Simulation summary

With DFT-PBEsol, we obtain for hexagonal HfPtZn (P-62m) an elastic constant C33 of 176.5 GPa, an elastic constant C44 of 78.34 GPa and a polycrystalline Poisson's ratio ν (Hill average) of 0.352.

With DFT-HSE06, we obtain for tetragonal BaGa4Al3 (P4/mmm) an elastic constant C33 of 129.4 GPa, an elastic constant C44 of 47.48 GPa and a polycrystalline Poisson's ratio ν (Hill average) of 0.227.

With DFT-PBEsol, we obtain for tetragonal PdRhNi2AsP (P4mm) an elastic constant C33 of 361.8 GPa, an elastic constant C44 of 33.69 GPa, an energy of mixing ΔE_mix (reference states: Rh2Ni2AsP and Pd2Ni2AsP, both in space group P4mm) of 9.254 meV/atom and a polycrystalline Poisson's ratio ν (Hill average) of 0.418.

Calculations on Hf3TiSe5Te3 (P3m1) with rVV10 yield an elastic constant C33 of 43.40 GPa, an elastic constant C44 of 11.74 GPa and a polycrystalline Poisson's ratio ν (Hill average) of 0.239.

With vdW-DF-cx, we obtain for rhombohedral LuBiO2 (R-3m) an elastic constant C33 of 267.6 GPa, an elastic constant C44 of 17.44 GPa, a polycrystalline Poisson's ratio ν (Hill average) of 0.345, a polycrystalline P-wave velocity of 4.138 km/s, a vt (polycrystal) of 2.011 km/s and a Debye temperature from elastic constants of 258.7 K.

Calculations on YAgS2 (P-421m) with DFT-r2SCAN yield an elastic constant C33 of 100.5 GPa, an elastic constant C44 of 32.55 GPa, a polycrystalline Poisson's ratio ν (Hill average) of 0.301, a polycrystalline P-wave velocity of 4.818 km/s, a vt (polycrystal) of 2.568 km/s and a Debye temperature from elastic constants of 305.4 K.

Calculations on tetragonal TaW2Mo4 (I4mm) with DFT-PBEsol yield an elastic constant C33 of 495.7 GPa, an elastic constant C44 of 116.8 GPa, a polycrystalline Poisson's ratio ν (Hill average) of 0.296, a polycrystalline P-wave velocity of 5.723 km/s, a vt (polycrystal) of 3.080 km/s and a Debye temperature from elastic constants of 408.8 K.

Calculations on Ti5AlPb2 (I4/mcm) with DFT-PBEsol yield an elastic constant C33 of 190.8 GPa, an elastic constant C44 of 54.46 GPa, a polycrystalline Poisson's ratio ν (Hill average) of 0.273, a polycrystalline P-wave velocity of 5.016 km/s, a vt (polycrystal) of 2.802 km/s and a Debye temperature from elastic constants of 353.8 K.

With DFT-PBEsol, we obtain for trigonal Ti5Ni7 (P-3m1) an elastic constant C33 of 314.1 GPa, an elastic constant C44 of 55.45 GPa, a polycrystalline Poisson's ratio ν (Hill average) of 0.316, a polycrystalline P-wave velocity of 6.415 km/s, a vt (polycrystal) of 3.325 km/s and a Debye temperature from elastic constants of 476.6 K.

With DFT-HSE06, we obtain for BaSrSbCl (R3m) an elastic constant C33 of 24.62 GPa, an elastic constant C44 of 8.71 GPa, a polycrystalline Poisson's ratio ν (Hill average) of 0.365, a polycrystalline P-wave velocity of 2.695 km/s, a vt (polycrystal) of 1.244 km/s and a Debye temperature from elastic constants of 124.1 K.

With DFT-HSE06, we obtain for rutile-type ruthenia an elastic constant C33 of 606.7 GPa, an elastic constant C44 of 135.8 GPa and a polycrystalline Poisson's ratio ν (Hill average) of 0.318.

With DFT-r2SCAN, we obtain for tetragonal IrGa4Al (I4/mcm) an elastic constant C33 of 254.8 GPa, an elastic constant C44 of 14.12 GPa and a polycrystalline Poisson's ratio ν (Hill average) of 0.357.

With DFT-PBEsol, we obtain for tetragonal Sr2AlO4 (I4/mmm) an elastic constant C33 of 217.4 GPa, an elastic constant C44 of 54.72 GPa, a polycrystalline Poisson's ratio ν (Hill average) of 0.287, a polycrystalline P-wave velocity of 6.381 km/s, a vt (polycrystal) of 3.490 km/s and a Debye temperature from elastic constants of 497.4 K.

With DFT-PBEsol, we obtain for rhombohedral WTi2VC4 (R3m) an elastic constant C33 of 543.0 GPa, an elastic constant C44 of 230.6 GPa, a polycrystalline Poisson's ratio ν (Hill average) of 0.223, a polycrystalline P-wave velocity of 8.535 km/s, a vt (polycrystal) of 5.097 km/s and a Debye temperature from elastic constants of 788.1 K.

Calculations on tetragonal CaB2C2 (I4/mcm) with DFT-PBEsol yield an elastic constant C33 of 142.8 GPa, an elastic constant C44 of 59.89 GPa, a polycrystalline Poisson's ratio ν (Hill average) of 0.213, a polycrystalline P-wave velocity of 10.02 km/s, a vt (polycrystal) of 6.053 km/s and a Debye temperature from elastic constants of 914.1 K.

Calculations on tetragonal Ti2PtGe2 (P4/mbm) with DFT-PBEsol yield an elastic constant C33 of 201.9 GPa, an elastic constant C44 of 100.0 GPa, a maximum zone-centre vibrational frequency of the computational cell of 317.7 cm^-1, a polycrystalline Poisson's ratio ν (Hill average) of 0.287, a polycrystalline P-wave velocity of 5.392 km/s and a vt (polycrystal) of 2.947 km/s.